HSE06 ΔSCF on r²SCAN geometries gives an O atom (neighbours Zn at 2.01 Å (which has 4 O), In at 2.15 Å (5 O), In at 2.16 Å (6 O), Zn at 2.18 Å (5 O)) in amorphous In-Ga-Zn oxide (In:Ga:Zn = 1:1:4) (defect-free, quenched sample 2) (remark: not checked against measurements; a learned potential made the glass) a core-level O 1s binding-energy shift (relative to its element's mean in the defect-free film) of -0.63 eV. HSE06 ΔSCF on r²SCAN geometries gives an O atom (of a hydroxyl; neighbours In at 2.15 Å (which has 5 O), In at 2.22 Å (5 O), In at 2.44 Å (6 O); H at 0.967 Å; 0.97 Å from the defect) at interstitial H (charge -1; as a hydroxyl; nearest metals In at 2.5 Å, In at 2.5 Å, In at 2.6 Å, In at 2.8 Å and In at 2.8 Å) in glassy In2O3 (remark: a learned potential made the glass; it may ionize in a larger cell; metals trap two of the electrons, and in HSE06 such forms are almost never as stable as charge +1; includes a lasting rearrangement of the glass; without the cell's charged background, about 0.2 eV higher per unit of positive charge) a core-level O 1s binding-energy shift (relative to its element's mean in the defect-free film) of 1.25 eV. r²SCAN ΔSCF on HSE06 geometries gives an O atom (bonded to 2 Si at 1.61 Å with an angle of 152°; 5.7 Å into the amorphous SiO2 from the interface) in a stack of SiO2-on-Si3N4 structure (model no. 2) (remark: atoms' shifts narrowly missed their lab check; one small model of the interface) a core-level O 1s binding-energy shift (relative to the mean line inside the amorphous SiO2) of -0.12 eV. LAK ΔSCF on r²SCAN geometries gives an O atom (neighbours Zn at 1.93 Å (which has 4 O), Zn at 1.96 Å (5 O), In at 2.01 Å (5 O), Zn at 2.07 Å (5 O)) in amorphous In-Zn mixed oxide with a molar In-to-Zn ratio of 2:1 (defect-free quenched configuration #2) (remark: not checked against measurements; a learned potential made the glass) a core-level O 1s binding-energy shift (relative to its element's mean in the defect-free film) of -0.12 eV. LAK ΔSCF on r²SCAN geometries gives an O atom (neighbours Zn at 1.90 Å (which has 4 O), In at 2.13 Å (6 O), In at 2.15 Å (5 O); 3.86 Å from the defect) at an O vacancy holding one H (charge -1; as H on metal; the missing O was bonded to 3 In and 1 Ga; nearest metals Ga at 1.6 Å, In at 2.2 Å, In at 2.4 Å, In at 2.5 Å and Ga at 3.4 Å) in In-Ga-Zn oxide (amorphous, 2:1:2 metal atomic ratio) (remark: not checked against measurements; a learned potential made the glass; it may ionize in a larger cell; metals trap two of the electrons, and in HSE06 such forms are almost never as stable as charge +1; includes a lasting rearrangement of the glass; without the cell's charged background, about 0.2 eV higher per unit of positive charge) a core-level O 1s binding-energy shift (relative to its element's mean in the defect-free film) of -0.69 eV. PBEsol ΔSCF on HSE06 geometries gives an O atom (bonded to 2 Si at 1.57 to 1.58 Å with an angle of 156°; 3.8 Å from the defect's centre; 2.8 Å into the amorphous SiO2 from the interface at the Si face (0001) of 4H-SiC) at a Si dangling bond (backed by three C) with added F (charge 0; 0.1 Å into the amorphous SiO2 from the interface at the Si face (0001) of 4H-SiC) in a stack of model 3 of SiO2 on polar 4H-SiC surfaces (remark: atoms' shifts narrowly missed their lab check; one small model of the interface) a core-level O 1s binding-energy shift (relative to the same atom without the defect) of -0.04 eV, an initial-state part of the O 1s shift (relative to the same atom without the defect) of -0.06 eV and a final-state (screening) part of the O 1s shift (relative to the same atom without the defect) of 0.02 eV. r²SCAN ΔSCF on HSE06+D3(BJ) geometries predicts that an O atom (bonded to 2 Si at 1.62 to 1.63 Å with an angle of 133°; 7.9 Å into the amorphous SiO2 from the interface) in a stack of a-SiO2-coated MoS2 monolayer (remark: atoms' shifts narrowly missed their lab check; one small model of the interface) has a core-level O 1s binding-energy shift (relative to the mean line inside the amorphous SiO2) of -0.01 eV. r²SCAN ΔSCF predicts that an O atom (neighbours Zn at 2.05 Å (which has 4 O), In at 2.14 Å (6 O), In at 2.15 Å (5 O), In at 2.18 Å (6 O)) in In-Ga-Zn oxide (amorphous, 2:2:1 metal atomic ratio) (defect-free quenched configuration #8) (remark: not checked against measurements; a learned potential made the glass) has a core-level O 1s binding-energy shift (relative to its element's mean in the defect-free film) of -0.15 eV.